Calculated properties

When one B atom captured by the Ta monovacancy in tantalum hemicarbide (Ta2C) (P-3m1) (1 C and 4 Ta around the boron atom) is calculated with r²SCAN+rVV10 on rescaled r²SCAN geometries (remark: not checked against measurements), the vacancy trapping energy of interstitial boron neglecting zero-point energy (positive when trapping is favorable) is 1.48 eV and the Eb(B–vacancy) for interstitial B (positive = bound, incl. r²SCAN ZPE) is 1.52 eV.